DFT results

Compound  Space group  Case  Theory  Remark  Result
Y6Ru4ZnCd  P4/mmm  -2.25% uniaxial strain along [001]  DFT-r2SCAN  doubtful  strain energy 2.605 meV atom⁻¹
C₆H₁₀F₆N₂Si  P2/c, No. 13  at p = 2 GPa  DFT (LDA)  -  calculated minimum direct band gap 4.208 eV
NbIrCu₄  F4̄3m, No. 216  -  MS1  -  D(E) averaged from about 0.2 eV below to about 0.2 eV above E_F 0.213 states/eV per atom
CoPtBr₆  C2/m, No. 12  ferromagnetic order  rVV10  -  net spin moment 0.38 μB per atom
Ti₂AlC MAX phase  P6₃/mmc, No. 194  +1% [0001] uniaxial strain  DFT-HSE06  -  D(E) averaged from about 0.2 eV below to about 0.2 eV above E_F 0.239 states/eV per atom; strain energy 1.280 meV atom⁻¹; tension-positive uniaxial stress 2.877 GPa
SrPbHf₂O₆  Imm2, No. 44  -0.75% (100) biaxial strain  DFT-PBEsol  -  strong optical absorption onset E_onset at 10 μm⁻¹ 3.873 eV; reflectance at 589 nm 17.94 %; refractive index at 589 nm 2.470; Im(ñ) at 589 nm 0.000; refractive index at 193 nm 2.330; Im(ñ) at 193 nm 1.894
PdNi₂CuIn₆  Pm, No. 6  -  DFT-PBEsol  -  formation energy from the elements -0.22 eV atom⁻¹
eriochalcite (H₄CuO₂Cl₂)  -  at p = 7.5 GPa  PBEsol+D3(BJ)  -  net spin moment 0.11 μB per atom